When Cs<sub>3</sub>Fe<sub>4</sub>(PO<sub>4</sub>)<sub>4</sub> (Pm) is calculated with DFT-r2SCAN, the formation energy is -2.16 eV per atom.